First-principles data

[one-shot HSE06 on r2SCAN+rVV10 orbitals and geometries] antipolar o-ZrO2 (001) film (Pbca, freestanding, 6 cation layers thick), indexed on a 10.1 × 5.3 × 5.1 Å cell, with 2 × (O replaced by 2 F) on each face per 53 Å² cell (remark: not checked against measurements; the bare film is only metastable): reaction energy relative to the bare film per O replaced by 2 F, consuming HF and releasing H2O (negative if favorable) = -2.929 eV, change in ionization potential relative to the bare film (from the bulk VBM, averaged over both surfaces) = 1.21 eV
[PBEsol on r2SCAN+rVV10 geometries] a free-standing (101) film of 8 cation layers cut from polar orthorhombic (Pca21) Hf0.5Zr0.5O2, polar axis c, Hf and Zr in alternate planes, at +1.5% biaxial strain, with 1 × (OH⁻ added on the positive face and H⁺ added on the negative face) per 38 Å² cell (remark: not checked against measurements; the bare film is only metastable): total-energy change per pair of compensating surface charges, relative to the bare film, with H2O consumed (negative if favored) = -2.583 eV
[r2SCAN on r2SCAN+rVV10 geometries] a free-standing (001) film of 2 cation layers cut from monoclinic (P21/c) HfO2, with 2 × (O replaced by 2 F) on each face per 26 Å² cell (remark: not checked against measurements; the bare film is only metastable): reaction energy relative to the bare film per O replaced by 2 F, consuming HF and releasing H2O (negative if favorable) = -2.570 eV